TASK gives V_O + 2 H near the a-Al₂O₃/a-SiO₂ interface (d_int = 1.7 Å (in a-SiO₂, from interface #1)) (remark: one site in one model; shallow levels aren't counted; the passivant doesn't stay bonded at the defect; includes a wider rearrangement of the stack) a most stable defect charge state with the Fermi energy at the amorphous Al₂O₃ valence-band edge of 4 e and a thermodynamically stable charge state for E_F at the a-Al₂O₃ CBM of 0.00 e.